Simulation summary

| formula | space group | system | method | total magnetic moment per atom [μB per atom] |
|---|---|---|---|---|
| CoPt₂O₆ | P3̄1m | (112̄0) facet, t_film = 10.2 Å | HISS | 0.44 |
| Sc₆ReO₁₂ | R3̄ | (112̄0) facet, t_film = 9.2 Å | PBEsol | 0.05 |